* substitutional Au on the Ta site in amorphous Ta4N, mean across local environments, one per site: r²SCAN (remark: not checked against measurements; a learned potential made the glass) substitutional formation energy referenced to bulk Au and bulk Ta 1.01 eV
* an O vacancy with 2 N in place of 2 O beside it near the interface of monoclinic HfO2(001) on amorphous SiO2, 0.2 Å into the monoclinic HfO2 from interface 1: TASK (remark: one site in one model; a metastable level in HSE06; involves a charge at which two N have bonded as N2 or its anion; the defect moves or rebonds away from this site; includes a wider rearrangement of the stack; the same calculation in HSE06 missed its lab check) Et − EV (+3/+2, m-HfO2) 1.92 eV, Et − EV (+2/+1, m-HfO2) 1.99 eV
* AlN(10-10) fully covered by OH on the top Al sites and H on the top N sites, one per site, reaction O-H* + SiH3(NiPr2) → O-SiH3* + HNiPr2 (first ligand exchange), 0.93 nm² supercell: RPBE//r2SCAN+rVV10 (remark: not checked against measurements) reactant adsorption energy (negative if bound) 0.46 eV, energy of the separated products relative to the separated reactants -0.64 eV, reaction energy from separated reactants to adsorbed products, before desorption -0.22 eV, desorption energy E_des (gaseous product) -0.42 eV
* amorphous Ga-Zn mixed oxide with a molar Ga-to-Zn ratio of 1:2, O atom (bonded to 1 Ga and 2 Zn; 3.71 Å from the defect) at interstitial H (charge -1; as a hydroxyl; nearest metals Ga at 2.5 Å, Zn at 2.6 Å, Ga at 2.7 Å, Zn at 2.7 Å and Zn at 2.7 Å): LAK on r2SCAN geometries (remark: such values missed their lab check; a learned potential made the glass; metals trap two of the electrons, and in HSE06 such forms are almost never as stable as charge +1) ¹⁷O quadrupole coupling C_Q (eQV_zz/h) -5.27 MHz
* fluorinated (-111) facet of m-HfO2 carrying 18.3 F per nm², recoil ejection of O from the surface, O recoil at polar 50° from the outward normal, random open azimuth, O 1.84 Å below the topmost atom with 3 bonds to surface Hf atoms, 1.31 nm² slab cell, 0 K: r²SCAN (remark: not checked against measurements) unrelaxed binding energy of O (cost of removal as a neutral atom, all atoms fixed) 9.90 eV
* Si–N bond cleavage by H3PO4 together with H3O⁺ in the silicon nitride cluster model Si(NHSiH3)2(OH)-NHSiH3 in aqueous solution, associative reaction path, 1 M etchant as a preformed complex, 3 added explicit waters: PBE0-D3(BJ)/SMD//B3LYP-D4 (remark: this method missed its lab check; ωB97M-V's Si-N barriers are far below those from measured etch rates) Gibbs energy of activation at 25 °C taken as the largest increase from the reactants or any preceding minimum 45.2 kJ mol⁻¹, log10 of the per-bond transition state theory rate in s⁻¹ at 25 °C with 1 M preformed etchant complex 4.9
* α-cristobalite SiO2(101) surface with 4.9 single silanol groups per nm², O atom (in C4H13N2O3Si; bonded to H and O; accepting an H bond from O, donating an H bond to O) of the adsorbed product of the step O-SiH(NMe2)2* + O3 → O-Si(NMe2)2(OOOH)* (earlier: SiH(NMe2)3 binds at O-H and loses NMe2 as HNMe2), adsorption density 0.61 nm⁻²: HSE06 ΔSCF on r2SCAN+rVV10 geometries (remark: not checked against measurements; the product may have lower forms; less sure, as electrons probably drifted into a level that the hole pulls down) O 1s BE shift (reference: O attached to O in O3 vapor) -1.77 eV
* amorphous GeSe, reaction Ge-Se + CH3OH → Ge-OCH3 + H-Se of one molecule with one Ge-Se bond, at one 2.58 Å bond picked as typical, with the attacked Ge bonded to 2 Se and 1 Ge, and the leaving Se to 3 Ge at angles of 92° and 93° to the bond: r2SCAN on r2SCAN+rVV10 geometries (remark: barely checked against measurements; a learned potential made the glass; other bonds change too; probably about 0.2 eV too low, to judge by coupled cluster on molecules; includes a lasting rearrangement of the glass) transition-state energy relative to the gas-phase molecule and pristine glass 2.35 eV